Calculated properties

Task: estimate the HSE06 hybrid DFT result for hydrogen at an interstitial site near the junction of orthorhombic-phase Hf₀.₅Zr₀.₅O₂(100) and amorphous SiO₂ (4.1 Å into the orthorhombic Hf0.5Zr0.5O2 from interface 2, bonded to 1 O at charge +1, bonded to 1 Hf + 2 Zr at charge -1) (remark: one site in one model; the H stays a proton, with its electrons on the stack's own atoms; this method missed its lab check).
Answer: isotropic 91Zr hyperfine parameter at the most spin-polarized atom in charge state 0 31.0 MHz

Task: estimate the HSE06 hybrid DFT result for an O vacancy near the interface of Hf₀.₅Zr₀.₅O₂/SiO₂ on the Si(001) substrate (4.7 Å into the amorphous Hf0.5Zr0.5O2 from interface 3, the second interface of SiO2 with Hf0.5Zr0.5O2, at a site bonded to 2 Hf + 1 Zr) (remark: one site in one model; this method missed its lab check).
Answer: isotropic 91Zr hyperfine parameter at the most spin-polarized atom in charge state +1 -479.3 MHz